Compound & Symmetry & Case & Method & Remark & Result \\
\hline
the reaction CH2C(O)CHCC(CC)CC* → CH2C(O)CHCC(C)CC* + C* on Ru(10-11) & - & - & r2SCAN+rVV10//rev-vdW-DF2 & not checked against measurements & energy of reaction with all species adsorbed separately -0.78 eV \\
gas-phase reaction PH2(iPr) → PH + C3H8 & - & - & ωB97M(2)//PBE0-D3(BJ) & not checked against measurements & reaction enthalpy change, ΔH$_{rxn}$ (298 K) 196.8 kJ mol⁻¹ \\
free-electron attachment to gas-phase Ga(SiH$_3$) producing the atomic gallium anion and neutral SiH$_3$ & - & - & ωB97M-V//ωB97X-D3(BJ) & not checked against measurements; an atom's spin-orbit lowering may be too small & thermochemical threshold at 0 K 2.09 eV \\
isolated neutral P–Ta atom pair & - & lowest electronic state found, unrestricted calculation & scalar-relativistic r2SCAN & - & net number of unpaired electrons at 0.6 Å 0.00; net number of unpaired electrons at 0.7 Å 0.00; net number of unpaired electrons at 0.8 Å 0.00; net number of unpaired electrons at 0.9 Å 0.00; net number of unpaired electrons at 1 Å 2; net number of unpaired electrons at 1.1 Å 2 \\
OH-terminated α-cristobalite SiO$_2$(101), 4.9 single SiOH/nm² & - & reaction O-H* + GaEt3 → O-GaEt2* + C2H6 (first ligand exchange), periodic surface cell, 1.63 nm² & r2SCAN+rVV10 & this method missed its lab check on barriers & activation barrier relative to the adsorbed state 0.73 eV; TS energy vs. separated reactants -0.27 eV; reverse barrier from the adsorbed products 1.60 eV; overall energy barrier including desorption (largest rise from any state to a later one) 0.73 eV \\
ZnInGaO$_4$ (IGZO) & R3m, No. 160 & point defect F$_\text{i}$, ordered model, q = -1, n$_{def}$ = 1×10²⁰ cm⁻³, without phonon-carrier scattering & r2SCAN + T-matrix and Boltzmann transport & this method missed its lab check on dopants that give free carriers; the defect's scattering is probably a little low; the real, disordered material conducts heat much less well & average inverse relaxation time for phonon-defect scattering at 0.5 THz (force-constant change ΔK only) 0.027 ns⁻¹; average inverse relaxation time for phonon-defect scattering at 1 THz (force-constant change ΔK only) 0.41 ns⁻¹; average inverse relaxation time for phonon-defect scattering at 1.5 THz (force-constant change ΔK only) 2.1 ns⁻¹; average inverse relaxation time for phonon-defect scattering at 2 THz (force-constant change ΔK only) 8.5 ns⁻¹; average inverse relaxation time for phonon-defect scattering at 3 THz (force-constant change ΔK only) 41 ns⁻¹; average inverse relaxation time for phonon-defect scattering at 4 THz (force-constant change ΔK only) 34 ns⁻¹ \\
the gas-phase dissociation FeF(CO) → Fe(CO) + F & - & - & B2GP-PLYP-D3(BJ)//ωB97X-D3(BJ) & not checked against measurements; spin-contaminated; a ground state's spin is unsure & bond dissociation energy (BDE) at 0 K 5.75 eV \\
Rh(111): cyclo[C(CHCH$_2$)CHCHCHCH]* → cyclo[C(CHCH)CHCHCHCH]* + H* & - & - & r2SCAN+rVV10//rev-vdW-DF2 & the same calculation in rev-vdW-DF2 missed its lab check; the slab's lower magnetic state isn't used & activation energy from the adsorbed reactant 0.51 eV \\
[As(C$_2$H$_4$NO$_2$)(OH)$_2$] species in an aqueous medium & - & seesaw, singlet, ligand bound by 1 amine N and 1 carboxyl O; ligand, in any protonation state: glycinate & B3LYP-D4/C-PCM with no outer waters & - & As-N(amino) bond length 2.067 Å; bond distance between the arsenic centre and the carboxyl O donor atom 2.470 Å; shortest As–O(hydroxide) distance 1.797 Å; length of the longest arsenic–hydroxide bond 1.830 Å \\
amorphous HfO$_2$ with 6.7×10¹⁴ OH/cm² & - & reaction O-[C4H12NSi]* + HfCp(NMe2)3 → O-Hf(C5H5)(NMe2)2* + [C4H12NSi]NMe2 (HfCp(NMe2)3 = (cyclopentadienyl)tris(dimethylamido)hafnium) at a full inhibitor layer of bis(dimethylamino)dimethylsilane (bound by SiMe2(NMe2)2 + H* → SiC4H12N* + C2H7N; 1.7 per nm²), less one molecule per cell,, simulation cell cross-section 1.19 nm² & HSE06-D3(BJ)//r2SCAN+rVV10 & not checked against measurements; one patch of a glass that a learned potential made & final-state energy with products adsorbed, relative to reactants at infinite separation -1.38 eV; reaction energy to the fully separated products, referenced to the separated reactants -0.02 eV \\
AuCd$_3$ & P6$_3$cm, No. 185 & at the r2SCAN equilibrium geometry & r2SCAN + SOC + Boltzmann transport with a constant mean free path & not checked against measurements & relative resistivity change in a transverse magnetic field (orbital effect, averaged over three axes, B times mean free path of 100 T nm) 8.9 %; relative resistivity change in a transverse magnetic field (orbital effect, averaged over three axes, B times mean free path of 1000 T nm) 110 %; longitudinal Lorentz-force magnetoresistance Δρ/ρ$_0$ (three-axis mean, B × mean free path = 100 T nm) 4.6 %; longitudinal Lorentz-force magnetoresistance Δρ/ρ$_0$ (three-axis mean, B × mean free path = 1000 T nm) 39 % \\
aqueous conversion of [Mn(SO4)(H2O)5] (octahedral, sextet, ligand bound by 1 sulfuryl O) to [Mn(SO4)(H2O)4] (octahedral, sextet, ligand bound by 2 sulfuryl O) & - & balanced by liquid water; ligand, in any protonation state: sulfate & r2SCAN-D4/SMD//B3LYP-D4 with no outer waters & not checked against measurements & standard-state Gibbs free energy change (25 °C) 11.4 kJ mol⁻¹ \\
diamond cubic Si & Fd-3m & Ta on Si's site, neutral, 1 unpaired electron & DFT-r2SCAN & rough, as its electronic state depends on the k-points & Ta displacement from the ideal lattice site 0.02 Å \\
O interstitial in a monoclinic HfO$_2$(010) stack sandwiched between TiN(001) electrodes, with 7.5 more O atoms per nm² & - & defect in the m-HfO$_2$ layer, 9.9 Å away from the electrode's terminating plane at interface 2, at a density of 9.4 × 10¹³ cm⁻² & DFT-HSE06 & one site in one model; a lone defect's would differ; far spins add noise; only one void was searched; not checked against measurements & formation energy with E$_F$ at the electrode Fermi level, relative to O$_2$ molecules -0.03 eV \\
(110) face of CsCl-type RuAl with an isolated Al adatom in each surface cell & - & in-plane cell area 101 Å² & r2SCAN + Boltzmann transport & this method missed its lab check on pure metals & diffusivity of surface scattering, 1 - p (0 if perfectly specular) 0.537; ⟨Δρ·d⟩ per surface, average over current directions, thick film 5.86 μΩ cm nm; excess resistivity × film thickness per surface, thick-film limit, for current flow along [001] 2.11 μΩ cm nm; excess resistivity × film thickness per surface, thick-film limit, for current flow along [1$\bar{1}$0] 9.61 μΩ cm nm; per-defect diffuse scattering cross section 12.7 Å²; added resistivity × thickness versus the clean surface, scaled to one defect per nm² 1.38 μΩ cm nm \\
rutile TiO$_2$/SnO$_2$ (110) superlattice & - & period of 3 + 1 cation planes, relaxed to zero stress & HSE06 on r2SCAN+rVV10 geometries & not checked against measurements; the rutile cell can't hold a distortion that may lower it & energy above the phase-separated mixture of 0.75 rutile TiO$_2$ and 0.25 rutile SnO$_2$ 76.2 meV per formula unit \\